Simulation summary

rhombohedral Ag$_3$As$_{12}$Ge$_3$KSi$_3$Sn$_4$ [R3, rhombohedral]
functional: r²SCAN+rVV10
density: 5.41 g/cm³
energy above the lowest-energy combination of other phases: 30 meV per atom
cohesive energy (E$_{coh}$): 3.48 eV/atom

orthorhombic AlGa$_2$LiMg$_6$Te$_9$ [C222, orthorhombic]
functional: r²SCAN+rVV10
density: 4.07 g/cm³
energy above the lowest-energy combination of other phases: 75 meV per atom
cohesive energy (E$_{coh}$): 3.15 eV/atom

cubic vanadium cobalt oxide (V$_3$Co$_3$O) [Fd-3m, cubic]
functional: r2SCAN meta-GGA
density: 7.38 g/cm³
energy above the lowest-energy combination of other phases: 124 meV per atom
cohesive energy (E$_{coh}$): 5.05 eV/atom
density of states at the Fermi level: 0.62 per eV per atom

cubic Cu$_4$Ge$_3$Li$_7$MgSi [P-43m, cubic]
functional: r²SCAN+rVV10
density: 4.60 g/cm³
energy above the lowest-energy combination of other phases: 11 meV per atom
cohesive energy (E$_{coh}$): 3.22 eV/atom
density of states at the Fermi level: 0.24 per eV per atom

trigonal barium mercury tantalum oxide (Ba$_3$HgTa$_2$O$_9$) [P-3m1, trigonal]
functional: r2SCAN meta-GGA
density: 8.33 g/cm³
cohesive energy (E$_{coh}$): 6.10 eV/atom

monoclinic strontium selenide (Sr$_3$Se$_8$) [P2$_1$/c, monoclinic]
functional: r²SCAN+rVV10
density: 5.02 g/cm³
energy above the lowest-energy combination of other phases: 94 meV per atom
cohesive energy (E$_{coh}$): 3.70 eV/atom

orthorhombic B$_3$CuS$_3$Se [Immm, orthorhombic]
functional: r2SCAN meta-GGA
density: 3.82 g/cm³
energy above the lowest-energy combination of other phases: 80 meV per atom
cohesive energy (E$_{coh}$): 4.56 eV/atom

cubic barium nickel hydride (BaNiH$_3$) [Pm-3m, cubic]
functional: r2SCAN meta-GGA
density: 5.83 g/cm³
energy above the lowest-energy combination of other phases: 96 meV per atom
cohesive energy (E$_{coh}$): 3.10 eV/atom
density of states at the Fermi level: 0.26 per eV per atom

Pt2Be2Zn [Immm], no spin
functional: r2SCAN meta-GGA
density: 12.60 g/cm³
cohesive energy (E$_{coh}$): 4.65 eV/atom
density of states at the Fermi level: 0.195 per eV per atom

Au2Cd3 [P-3m1]
functional: r²SCAN+rVV10
density: 11.68 g/cm³
energy above the lowest-energy combination of other phases: 11 meV per atom
cohesive energy (E$_{coh}$): 2.52 eV/atom
density of states at the Fermi level: 0.33 per eV per atom

orthorhombic cobalt telluride (CoTe$_2$) [Pnma, orthorhombic]
functional: r2SCAN meta-GGA
density: 7.80 g/cm³
energy above the lowest-energy combination of other phases: 39 meV per atom
cohesive energy (E$_{coh}$): 3.22 eV/atom
density of states at the Fermi level: 0.58 per eV per atom
measured: CoTe2 (marcasite, Pnnm): density = 8 g/cm³ (from X-ray cell), cohesive energy = 3.1 eV per atom (atomization enthalpy at 298 K, emf cell)

trigonal As$_2$Sn$_3$Te [P-3m1, trigonal]
functional: r²SCAN+rVV10
density: 6.79 g/cm³
energy above the lowest-energy combination of other phases: 37 meV per atom
cohesive energy (E$_{coh}$): 3.29 eV/atom
density of states at the Fermi level: 0.53 per eV per atom

orthorhombic C$_3$Ca$_2$MgO$_9$ [Pnma, orthorhombic]
functional: r2SCAN meta-GGA
density: 2.66 g/cm³
cohesive energy (E$_{coh}$): 5.93 eV/atom

K2FeGeO4 [C2221]
functional: r²SCAN+U
density: 3.56 g/cm³
energy above the lowest-energy combination of other phases: 27 meV per atom

cubic calcium bismuth antimonide (Ca$_4$BiSb$_3$) [Pm-3m, cubic]
functional: r2SCAN meta-GGA
density: 4.60 g/cm³
energy above the lowest-energy combination of other phases: 305 meV per atom
cohesive energy (E$_{coh}$): 3.04 eV/atom
density of states at the Fermi level: 1.41 per eV per atom

trigonal Dy$_2$Ge$_6$Se$_9$ [P-31m, trigonal]
functional: r²SCAN+rVV10
density: 5.95 g/cm³

trigonal potassium yttrium magnesium selenide (KYMg$_2$Se$_4$) [P-3m1, trigonal]
functional: r2SCAN meta-GGA
density: 3.68 g/cm³
energy above the lowest-energy combination of other phases: 34 meV per atom
cohesive energy (E$_{coh}$): 4.05 eV/atom

monoclinic lanthanum copper oxide (La$_2$Cu$_2$O$_5$) [C2/c, monoclinic]
functional: r²SCAN+U
density: 6.89 g/cm³

Pb3Ti4SnW4O24 [P1]
functional: r2SCAN meta-GGA
density: 7.62 g/cm³
energy above the lowest-energy combination of other phases: 27 meV per atom
cohesive energy (E$_{coh}$): 6.09 eV/atom

tetragonal AsSiTa [P4/nmm, tetragonal]
functional: r2SCAN meta-GGA
density: 9.77 g/cm³
energy above the lowest-energy combination of other phases: -48 meV per atom
cohesive energy (E$_{coh}$): 5.71 eV/atom
density of states at the Fermi level: 0.24 per eV per atom

orthorhombic barium zinc oxide (BaZnO$_2$) [Pbca, orthorhombic]
functional: r²SCAN+rVV10
density: 6.27 g/cm³
energy above the lowest-energy combination of other phases: 90 meV per atom
cohesive energy (E$_{coh}$): 4.63 eV/atom

InSn4Bi4Sb3 [P3m1]
functional: r²SCAN+rVV10
density: 8.03 g/cm³
energy above the lowest-energy combination of other phases: 51 meV per atom
cohesive energy (E$_{coh}$): 2.91 eV/atom
density of states at the Fermi level: 0.34 per eV per atom

Nd14Cu2P6S7 [Pmmm]
functional: r2SCAN meta-GGA
density: 6.15 g/cm³
energy above the lowest-energy combination of other phases: 56 meV per atom
density of states at the Fermi level: 0.41 per eV per atom

tetragonal O$_8$PVY$_2$ [I-4m2, tetragonal]
functional: r2SCAN meta-GGA
density: 4.23 g/cm³
energy above the lowest-energy combination of other phases: 7 meV per atom
cohesive energy (E$_{coh}$): 6.53 eV/atom

LaN2 [C2/c]
functional: r2SCAN meta-GGA
density: 6.32 g/cm³
energy above the lowest-energy combination of other phases: -22 meV per atom
cohesive energy (E$_{coh}$): 5.55 eV/atom
density of states at the Fermi level: 0.50 per eV per atom

BaNiO3 [P63cm]
functional: DFT-LDA
density: 6.46 g/cm³
energy above the lowest-energy combination of other phases: -118 meV per atom

cubic yttrium bismuth oxide (Y$_5$Bi$_3$O$_{12}$) [I2$_1$3, cubic]
functional: r2SCAN meta-GGA
density: 6.67 g/cm³
energy above the lowest-energy combination of other phases: 57 meV per atom
cohesive energy (E$_{coh}$): 5.94 eV/atom

CuPdO2 [P42/mmc]
functional: r²SCAN+U
density: 7.19 g/cm³
energy above the lowest-energy combination of other phases: 28 meV per atom

FeTiTaO6 [P42nm]
functional: r²SCAN+U
density: 6.44 g/cm³
energy above the lowest-energy combination of other phases: 15 meV per atom

rhombohedral zirconium tantalum carbide (ZrTaC$_2$) [R-3m, rhombohedral]
functional: r2SCAN meta-GGA
density: 10.26 g/cm³
energy above the lowest-energy combination of other phases: -18 meV per atom
cohesive energy (E$_{coh}$): 8.12 eV/atom
density of states at the Fermi level: 0.27 per eV per atom

monoclinic sodium gallium selenide (NaGaSe$_2$) [C2/c, monoclinic], spin polarization neglected
functional: r2SCAN meta-GGA
density: 4.14 g/cm³
cohesive energy (E$_{coh}$): 3.25 eV/atom

triclinic magnesium chromium niobium oxide (Mg$_2$CrNb$_2$O$_8$) [P-1, triclinic]
functional: r²SCAN+U
density: 4.69 g/cm³